Compound, Case, Method, net Bader charge of the reacting Ru atom at the TS [e], net Bader charge of the reacting C atom at the TS [e], net Bader charge of the reacting H atom at the TS [e]
clean Ru(0001), "reaction Ru(tmm)(CO)3 → C7H5O3Ru* + H* (by C-H scission; Ru(tmm)(CO)3 = tricarbonyl(trimethylenemethane)ruthenium) at a full inhibitor layer of hexanethiol (bound by HexSH → C6H13S* + ½ H2; 5.7 per nm²), less one molecule per cell,, 1.57 nm² cell", r2SCAN+rVV10, 0.12, -0.36, -0.04